Task: estimate the r²SCAN+rVV10 result for V2OCl2 in P-3m1.
Answer: calculated least direct gap 2.38 eV

Q: What does r²SCAN+rVV10 give for OsOF2 in Cmc21?
A: The largest atomic moment is 0.76 μB, the magnetisation is 0.00 T and the lead of parallel spins over the best other order is -160 meV per magnetic atom.